A scandium substitutional in silicon (Si) (net spin 0 μB at charge +1 and 1 μB at charge 0, in a metastable form at charge +1) was studied in HISS, where its mass-weighted displacement ΔQ between the charge states (+1/0) equals 3.34 amu^½ Å and its largest displacement of an atom between the charge states (+1/0) equals 0.38 Å.
Within HISS, Mn on Ga's site next to a vacancy of Ga in wurtzite GaN in P63mc (net spin 3 μB at charge -2 and 4 μB at charge -3) is found to have a mass-weighted displacement ΔQ between the charge states (-2/-3) of 1.45 amu^½ Å and a largest displacement of an atom between the charge states (-2/-3) of 0.21 Å.